formula, space group, system, theory, E_vac − EF [eV]
CrB-type CoTh, -, "(0 1 0) slab, no spin", r2SCAN+rVV10, 2.79
RhLa3C4, Immm, (1 1 2) slab, r2SCAN+rVV10, 2.52